| compound | case | functional | remark | binding energy (positive if bound) relative to interstitial F 7.0 Å into the amorphous InGaZnO4 (Fermi level at the VBM of amorphous InGaZnO4) [eV] |
|---|---|---|---|---|
| (N_O + F) near the a-SiO2/a-InGaZnO4 interface (model 2) | 3.5 Å deep in a-InGaZnO4, measured from interface 1 | HSE06 hybrid DFT | one site in one model; the defect moves or rebonds away from this site; an unsure charge correction; includes a wider rearrangement of the stack; not checked against measurements | 1.84 |